Calculated properties

| formula | symmetry | functional | result |
|---|---|---|---|
| NbRbOBr2Cl2 | C2, no. 5 | DFT-HSE06 | computed energy gap 3.0 eV |
| BiMg2H | Pnma, no. 62 | DFT-r2SCAN | EFG Vzz (Bi) -8.21 ×10²¹ V/m²; EFG asymmetry (Bi) 0.17; unsigned quadrupole coupling constant (QCC) of Bi 83.8 MHz; highest pure quadrupole resonance frequency of bismuth 13.9 MHz; EFG Vzz (H) -0.50 ×10²¹ V/m²; EFG asymmetry (H) 0.27 |
| BaAg2Bi2 | P4/nmm | r²SCAN+rVV10 | plasma frequency 4.00 eV; root mean square (RMS) electron velocity on the Fermi surface 7.58 ×10⁵ m/s; resistivity–mean free path product (ρλ) 25.1 ×10⁻¹⁶ Ω m²; minimum plasma frequency 1.62 eV; maximum Drude plasma frequency 4.76 eV; resistivity scaling figure of merit ρλ for the best axis 18.1 ×10⁻¹⁶ Ω m² |
| NpFr2I6 | Fm-3m, no. 225 | r²SCAN+rVV10 | formation energy -1.5 eV per atom |
| GdMgAg2 | Fm-3m | DFT-r2SCAN | Im ε_inter at ħω = 0.5 eV 72; Im ε_inter at ħω = 0.75 eV 34; Im ε_inter at ħω = 1 eV 19; Im ε_inter at ħω = 1.25 eV 15; Im ε_inter at ħω = 1.5 eV 13; Im ε_inter at ħω = 2 eV 8.8 |
| Cu2Ba3F12 | Pnnm, no. 58 | DFT-r2SCAN | energy above the convex hull 0.0 meV per atom; atomization energy per atom 4.52 eV per atom; D_calc 5.21 g/cm³ |
| Au2EuCl8 | I422, no. 97 | r²SCAN+rVV10 | cell volume per atom 26 Å^3/atom |
| SnCo3Te5 | P2/m, no. 10 | DFT-r2SCAN | magnetic moment per atom 0.1 μB per atom |
| Be2Ac2SiO7 | P-421m, no. 113 | DFT-r2SCAN | effective mass of electrons in the (001) plane 0.43 m0; conduction-band effective mass along c 0.50 m0 |
| Y6Te2S | C2/m | r²SCAN+rVV10 | second-order elastic constant C46 -10.4 GPa |
| RbAgPuSe2S | P21/m | r²SCAN+rVV10 | cell volume per atom 28 Å^3/atom |
| Nb2TiTe2Se4 | Cm, no. 8 | r²SCAN+rVV10 | computed band gap with SOC 0.00 eV |